{"formula": "Au6Ba2Ge3", "sg": "#189", "xc": "PET-OMAD-S (machine-learned potential)", "lowest Γ-point phonon frequency excluding acoustic modes (imaginary reported as negative) [1/cm]": 37.75}
{"formula": "Zn2IrGe", "sg": "#194", "xc": "DFT-PBEsol", "lowest Γ-point phonon frequency excluding acoustic modes (imaginary reported as negative) [1/cm]": 59.30}
{"formula": "Co2Cu3Al2", "sg": "R3m", "xc": "EAM (force field)", "lowest Γ-point phonon frequency excluding acoustic modes (imaginary reported as negative) [1/cm]": 37.53}
{"formula": "SnPdBa", "sg": "#198", "xc": "SevenNet-0 (machine-learned potential)", "lowest Γ-point phonon frequency excluding acoustic modes (imaginary reported as negative) [1/cm]": 24.34}
{"formula": "Ga2Ni2LaMg", "sg": "#164", "xc": "PET-OMat-S (machine-learned potential)", "lowest Γ-point phonon frequency excluding acoustic modes (imaginary reported as negative) [1/cm]": 81.78}
{"formula": "La2AuZnSi2", "sg": "P-6m2", "xc": "PET-OMAD-S (machine-learned potential)", "lowest Γ-point phonon frequency excluding acoustic modes (imaginary reported as negative) [1/cm]": 51.44}
{"formula": "Sn2Se3Te", "sg": "Pmn21", "xc": "rVV10", "remark": "doubtful: it relaxed to a cell whose proportions differ from the given one's by over 8%", "lowest Γ-point phonon frequency excluding acoustic modes (imaginary reported as negative) [1/cm]": 22.46}
{"formula": "Sn6In2CuAu3", "sg": "#164", "xc": "DFT-PBEsol", "lowest Γ-point phonon frequency excluding acoustic modes (imaginary reported as negative) [1/cm]": 26.14}
{"formula": "CuPd6Fe2", "sg": "#69", "xc": "DFT-PBEsol", "lowest Γ-point phonon frequency excluding acoustic modes (imaginary reported as negative) [1/cm]": 104.5}
{"formula": "Pd6Pt2V", "sg": "#69", "xc": "DFT-PBEsol", "lowest Γ-point phonon frequency excluding acoustic modes (imaginary reported as negative) [1/cm]": 98.83}
{"formula": "BaTeSe2", "sg": "#15", "xc": "PET-OMat-S (machine-learned potential)", "lowest Γ-point phonon frequency excluding acoustic modes (imaginary reported as negative) [1/cm]": 47.01}
{"formula": "Nb3HfCN2", "sg": "#44", "xc": "DFT-PBEsol", "lowest Γ-point phonon frequency excluding acoustic modes (imaginary reported as negative) [1/cm]": 141.6}
{"formula": "La2AgCu", "sg": "Pmn21", "xc": "SevenNet-0 (machine-learned potential)", "remark": "doubtful: it relaxed to a cell whose proportions differ from the given one's by over 8%", "lowest Γ-point phonon frequency excluding acoustic modes (imaginary reported as negative) [1/cm]": 40.14}
{"formula": "GaAl4Sb5", "sg": "I-4m2", "xc": "DFT-PBEsol", "lowest Γ-point phonon frequency excluding acoustic modes (imaginary reported as negative) [1/cm]": 46.71}
{"formula": "Ag3Pt2", "sg": "#139", "xc": "SevenNet-0 (machine-learned potential)", "lowest Γ-point phonon frequency excluding acoustic modes (imaginary reported as negative) [1/cm]": 45.12}
{"formula": "Ga2ZnIr3", "sg": "#123", "xc": "PET-MAD-S 1.6 (machine-learned potential)", "lowest Γ-point phonon frequency excluding acoustic modes (imaginary reported as negative) [1/cm]": 68.14}
{"formula": "Pd2LaMg2", "sg": "#139", "xc": "DFT-PBEsol", "lowest Γ-point phonon frequency excluding acoustic modes (imaginary reported as negative) [1/cm]": 76.78}